Calculated properties

GW (G0W0@r2SCAN) run on CrRbSe2 (P-3m1, #164) finished: calculated band gap = 2.17 eV
PET-MAD-S 1.6 (machine-learned potential) run on Si3C (P-3m1, #164), neutral C_Si (next to 3 C), 32-atom cell, Si-rich finished: defect formation enthalpy ΔHf = 3.76 eV
HSEsol run on Rh8Ru, film with its surfaces parallel to the (100) planes, about 8 Å thick ({110} on the underlying cubic axes), with Au for the outermost Rh (remark: doubtful) finished: electronic DOS in a window of about ±0.2 eV centered on the Fermi energy = 0.942 states/eV per atom
vdW-DF-cx run on In9GaSn2 (P4/mmm) finished: electronic DOS in a window of about ±0.4 eV centered on the Fermi energy = 0.480 states/eV per atom
MACE-MPA-0 (machine-learned potential) run on Cu (C2/m), Pt substituting for Cu (site 1 of 2), 1 in 27 finished: ΔE_sub = -0.52 eV
hybrid DFT (HSE06) run on Y2Ge3 (Immm, #71), neutral v_Ge (9-fold site), 25-atom cell, Y-rich (remark: doubtful: it includes the strain energy of another functional's geometry) finished: defect formation enthalpy ΔHf = -0.20 eV
PET-OMat-S (machine-learned potential) run on AlCu3 (P6_3/mmc, #194) finished: ΔHf = -0.19 eV/atom; vs experimental value: AlCu3 (phase not stated): formation enthalpy -0.182 eV/atom (298 K)
AM05 run on ordered Ta0.6Nb0.4C (Immm, #71), neutral v_Ta (site 1 of 2), 50-atom cell, from the pure elements (remark: doubtful: it includes the strain energy of another functional's geometry) finished: defect formation enthalpy ΔHf = 4.79 eV
SevenNet-0+D3(BJ) (machine-learned potential) run on BiLa2SbO8 (C2, #5) finished: Voigt–Reuss–Hill shear modulus = 50.60 GPa, modulus of elasticity (Hill average) = 132.8 GPa, maximum zone-centre phonon frequency ω_max of the modelled cell = 632.3 cm^-1, energy relative to the composition-weighted average of LaBiO4 and LaSbO4 in their C2/c forms = 13.21 meV per atom, Poisson's ratio νH in the Hill approximation = 0.313, vL (polycrystal) = 5.139 km s⁻¹
hybrid DFT (HSE06) run on CuCsAs (C2/m, #12), neutral v_As, 36-atom cell finished: electronic DOS in a window of about ±0.4 eV centered on the Fermi energy = 0.286 states/eV per atom
PET-OMat-S (machine-learned potential) run on Ga4C3 (C2/m, #12) finished: volume = 12.7 Å3/atom
PET-OMAD-S (machine-learned potential) run on AlAu3Pd4 (I4/mmm, #139), neutral v_Au (next to 4 Al and 8 Pd), 32-atom cell, from the pure elements finished: defect formation enthalpy ΔHf = 1.12 eV